crystal	space group	case	method	electron effective mass [m_e]
Cd1 O6 Si2 Zn1	R3	under biaxial strain of +4.5% in the (0001) plane, other dimensions fixed	PBEsol	0.27
Hf1 O2 S3 Se1 Zr1	-	ultrathin sheet	PBE	0.80